First-principles data

At the MACE-MPA-0 (machine-learned potential) level, Na2Li2TiO4 in C2/m, #12 shows a shear modulus (Hill average) of 45.00 GPa, a Young's modulus (Hill average) of 111.2 GPa, a Poisson's ratio (Hill average) of 0.236, a longitudinal speed of sound in a polycrystal of 6.861 km/s, a transverse speed of sound in a polycrystal of 4.035 km/s and an elastic Debye temperature of 590.5 K.
According to HSE06 hybrid DFT, Zr2Pt2S2Te5Se in Cm, #8 has a theoretical band gap of 0.00 eV.